AlGaZnSc (Pmmm) by DFT (r2SCAN) => interband part of Im ε(ω) at a photon energy of 3 eV 15, interband part of Im ε(ω) at a photon energy of 5 eV 12
HfFe4Sn (F-43m) by DFT (r2SCAN) => interband part of Im ε(ω) at a photon energy of 3 eV 17, interband part of Im ε(ω) at a photon energy of 5 eV 9.5
ScPdPt6 (P4/mmm) by DFT (r2SCAN) => interband part of Im ε(ω) at a photon energy of 0.5 eV 128, interband part of Im ε(ω) at a photon energy of 0.75 eV 82, interband part of Im ε(ω) at a photon energy of 1 eV 43, interband part of Im ε(ω) at a photon energy of 1.25 eV 35, interband part of Im ε(ω) at a photon energy of 1.5 eV 26, interband part of Im ε(ω) at a photon energy of 2 eV 25
La2PtAgGe4 (Amm2) by DFT (r2SCAN) => interband part of Im ε(ω) at a photon energy of 0.5 eV 61, interband part of Im ε(ω) at a photon energy of 0.75 eV 52, interband part of Im ε(ω) at a photon energy of 1 eV 41, interband part of Im ε(ω) at a photon energy of 1.25 eV 31, interband part of Im ε(ω) at a photon energy of 1.5 eV 22, interband part of Im ε(ω) at a photon energy of 2 eV 17
Pd₃CaSr₂Sb₄ (P4̄m2) by r²SCAN+rVV10 => interband part of Im ε(ω) at a photon energy of 3 eV 11, interband part of Im ε(ω) at a photon energy of 5 eV 7.6
InPd₃Mn₂ (Cmmm) by DFT (r2SCAN) => interband part of Im ε(ω) at a photon energy of 0.5 eV 68, interband part of Im ε(ω) at a photon energy of 0.75 eV 40, interband part of Im ε(ω) at a photon energy of 1 eV 33, interband part of Im ε(ω) at a photon energy of 1.25 eV 26, interband part of Im ε(ω) at a photon energy of 1.5 eV 24, interband part of Im ε(ω) at a photon energy of 2 eV 24
Y5RuAg2 (Pbam) by DFT (r2SCAN) => interband part of Im ε(ω) at a photon energy of 3 eV 12, interband part of Im ε(ω) at a photon energy of 5 eV 5.3
ordered Hf₀.₅Zr₀.₅Pd₂Zn (P4/mmm) by DFT (r2SCAN) => interband part of Im ε(ω) at a photon energy of 3 eV 11, interband part of Im ε(ω) at a photon energy of 5 eV 11